Calculated properties

When C20H24CoN14O4 (space group P-1) is calculated with r2SCAN+rVV10, the nearest neighbours (O–H) is 0.97 Å, the nearest neighbours (C–H) is 1.07 Å, the nearest neighbours (N–N) is 1.31 Å, the nearest neighbours (C–N) is 1.32 Å, the nearest neighbours (C–C) is 1.38 Å and the nearest neighbours (Co–O) is 2.07 Å.

We ran r2SCAN on Y5Ru3Ga2 (space group I213) and found that its nearest neighbours (Ru–Ga) is 2.57 Å and its nearest neighbours (Y–Ru) is 2.74 Å.

We ran r2SCAN on Ba4Rh3ZrO12 (space group R-3m) and found that its nearest neighbours (Rh–O) is 1.98 Å, its nearest neighbours (Zr–O) is 2.08 Å and its nearest neighbours (Ba–O) is 2.83 Å.

We ran r2SCAN on Li4CeP2 (space group R-3m) and found that its nearest neighbours (Li–P) is 2.43 Å and its nearest neighbours (Ce–P) is 3.10 Å.

We ran r2SCAN+U+rVV10 on Na6MnI2Br6 (space group Fm-3m) and found that its nearest neighbours (Mn–Br) is 2.74 Å and its nearest neighbours (Na–I) is 3.02 Å.

When CaPt2SnSi (space group P4/nmm) is calculated with r2SCAN, the nearest neighbours (Pt–Si) is 2.33 Å, the nearest neighbours (Pt–Sn) is 2.75 Å and the nearest neighbours (Ca–Pt) is 3.25 Å.

We ran r2SCAN on TaCrSi2 (space group Pbam) and found that its nearest neighbours (Cr–Si) is 2.34 Å, its nearest neighbours (Si–Si) is 2.36 Å and its nearest neighbours (Ta–Si) is 2.62 Å.

We ran r2SCAN on Sc4NiZn2Ga (space group R-3m) and found that its nearest neighbours (Sc–Ni) is 2.73 Å, its nearest neighbours (Sc–Zn) is 2.78 Å and its nearest neighbours (Sc–Ga) is 2.88 Å.

When K2Cu3Ge5O14 (space group P-1) is calculated with r2SCAN+U, the nearest neighbours (Ge–O) is 1.73 Å, the nearest neighbours (Cu–O) is 1.92 Å and the nearest neighbours (K–O) is 2.72 Å.

When MgCu4Bi (space group F-43m) is calculated with r2SCAN, the nearest neighbours (Cu–Cu) is 2.51 Å, the nearest neighbours (Cu–Bi) is 2.97 Å and the nearest neighbours (Mg–Cu) is 2.97 Å.

When Hf2Mn3Fe (space group R-3m) is calculated with r2SCAN, the nearest neighbours (Mn–Fe) is 2.53 Å, the nearest neighbours (Mn–Mn) is 2.53 Å and the nearest neighbours (Hf–Fe) is 2.96 Å.

We ran r2SCAN on La2Y2Sn2O (space group I4/mmm) and found that its nearest neighbours (Y–O) is 2.33 Å, its nearest neighbours (La–O) is 3.08 Å and its nearest neighbours (Y–Sn) is 3.25 Å.

We ran r2SCAN on Mg2Zn2Sn (space group Cmmm) and found that its nearest neighbours (Zn–Zn) is 2.48 Å, its nearest neighbours (Zn–Sn) is 2.80 Å and its nearest neighbours (Mg–Zn) is 2.86 Å.

When NaAg2AsS4 (space group I-42m) is calculated with r2SCAN, the nearest neighbours (As–S) is 2.19 Å, the nearest neighbours (Ag–S) is 2.54 Å and the nearest neighbours (Na–S) is 2.85 Å.

When BaPbHgO2I2 (space group Cm) is calculated with r2SCAN+rVV10, the nearest neighbours (Hg–O) is 2.03 Å, the nearest neighbours (Pb–O) is 2.31 Å, the nearest neighbours (Ba–O) is 2.62 Å and the nearest neighbours (Hg–I) is 3.39 Å.

We ran r2SCAN on Na3Sm2BiS6 (space group C2/m) and found that its nearest neighbours (Sm–S) is 2.81 Å, its nearest neighbours (Bi–S) is 2.83 Å and its nearest neighbours (Na–S) is 2.92 Å.